Computed values

formula; space group; functional; result
PdIrVO6; No. 163; DFT-r2SCAN; "electrons per atom (filled shells, Pd 4d) 8.0; band centre from the valence band top (filled shells, Pd 4d) -4.02 eV; electrons per atom (filled shells, Ir 5d) 6.6; band centre from the valence band top (filled shells, Ir 5d) -3.82 eV; electrons per atom (filled shells, V 3d) 3.0; band centre from the valence band top (filled shells, V 3d) -4.48 eV"
Au6InAl; C2/m; DFT-r2SCAN; "electrons per atom (filled shells, Au 5d) 9.7; band centre from the Fermi level (filled shells, Au 5d) -4.71 eV; electrons per atom (filled shells, In 5s) 1.3; band centre from the Fermi level (filled shells, In 5s) -5.92 eV; electrons per atom (filled shells, In 5p) 2.3; band centre from the Fermi level (filled shells, In 5p) -4.32 eV"
Sc3Ru3Ga2B; No. 189; DFT-r2SCAN; "electrons per atom (filled shells, Sc 3d) 1.9; band centre from the Fermi level (filled shells, Sc 3d) -2.05 eV; electrons per atom (filled shells, Ru 4d) 7.3; band centre from the Fermi level (filled shells, Ru 4d) -2.18 eV; electrons per atom (filled shells, Ga 4s) 1.2; band centre from the Fermi level (filled shells, Ga 4s) -6.64 eV"
Ni2(SeO3)F2; Pnma; r2SCAN+U; "electrons per atom (filled shells, F 2p) 5.7; band centre from the valence band top (filled shells, F 2p) -3.91 eV"
TmRh3C; No. 221; DFT-r2SCAN; "electrons per atom (filled shells, Tm 5d) 1.9; band centre from the Fermi level (filled shells, Tm 5d) -3.34 eV; electrons per atom (filled shells, Rh 4d) 8.1; band centre from the Fermi level (filled shells, Rh 4d) -3.03 eV; electrons per atom (filled shells, C 2p) 3.1; band centre from the Fermi level (filled shells, C 2p) -6.08 eV"
C30H14CuF8O4; No. 2; r2SCAN+rVV10; "electrons per atom (filled shells, Cu 3d) 9.2; band centre from the valence band top (filled shells, Cu 3d) -2.36 eV; electrons per atom (filled shells, H 1s) 0.7; band centre from the valence band top (filled shells, H 1s) -6.06 eV; electrons per atom (filled shells, C 2p) 2.6; band centre from the valence band top (filled shells, C 2p) -5.27 eV"
LaPuO5; No. 15; r2SCAN+U; "electrons per atom (filled shells, Pu 5f) 4.7; band centre from the valence band top (filled shells, Pu 5f) -1.80 eV; electrons per atom (filled shells, O 2p) 4.5; band centre from the valence band top (filled shells, O 2p) -2.01 eV"
cristobalite-type boron arsenate; -; DFT-r2SCAN; "electrons per atom (filled shells, O 2p) 4.9; band centre from the valence band top (filled shells, O 2p) -2.42 eV"
Mg3In4Sn4; No. 12; DFT-r2SCAN; "electrons per atom (filled shells, Sn 5p) 2.9; band centre from the Fermi level (filled shells, Sn 5p) -2.84 eV"
Mg5Ag4Sn; No. 123; DFT-r2SCAN; "electrons per atom (filled shells, Ag 4d) 9.9; band centre from the Fermi level (filled shells, Ag 4d) -5.41 eV; electrons per atom (filled shells, Sn 5s) 1.8; band centre from the Fermi level (filled shells, Sn 5s) -7.24 eV; electrons per atom (filled shells, Sn 5p) 3.5; band centre from the Fermi level (filled shells, Sn 5p) -3.11 eV"
RbMgInF6; No. 74; DFT-r2SCAN; "electrons per atom (filled shells, F 2p) 5.7; band centre from the valence band top (filled shells, F 2p) -1.52 eV"
yttrium oxyselenide; No. 139; DFT-r2SCAN; "electrons per atom (filled shells, Y 4d) 1.3; band centre from the valence band top (filled shells, Y 4d) -3.40 eV; electrons per atom (filled shells, O 2p) 4.9; band centre from the valence band top (filled shells, O 2p) -3.24 eV; electrons per atom (filled shells, Se 4p) 4.9; band centre from the valence band top (filled shells, Se 4p) -1.50 eV"
Sc4NiPdCu2; R-3m; DFT-r2SCAN; "electrons per atom (filled shells, Sc 3d) 1.9; band centre from the Fermi level (filled shells, Sc 3d) -2.09 eV; electrons per atom (filled shells, Ni 3d) 8.9; band centre from the Fermi level (filled shells, Ni 3d) -2.03 eV; electrons per atom (filled shells, Pd 4d) 9.3; band centre from the Fermi level (filled shells, Pd 4d) -3.77 eV"
CoV2Se4; No. 12; DFT-r2SCAN; "electrons per atom (filled shells, Co 3d) 7.5; band centre from the valence band top (filled shells, Co 3d) -2.75 eV; electrons per atom (filled shells, V 3d) 3.8; band centre from the valence band top (filled shells, V 3d) -2.07 eV; electrons per atom (filled shells, Se 4p) 4.6; band centre from the valence band top (filled shells, Se 4p) -3.57 eV"
Mn3VO6; Cmc21; r2SCAN+U; "electrons per atom (filled shells, Mn 3d) 5.1; band centre from the valence band top (filled shells, Mn 3d) -2.88 eV; electrons per atom (filled shells, V 3d) 3.0; band centre from the valence band top (filled shells, V 3d) -4.66 eV; electrons per atom (filled shells, O 2p) 5.0; band centre from the valence band top (filled shells, O 2p) -3.78 eV"
Ba4AuGa; No. 123; r2SCAN+rVV10; "electrons per atom (filled shells, Ga 4p) 2.9; band centre from the Fermi level (filled shells, Ga 4p) -0.99 eV"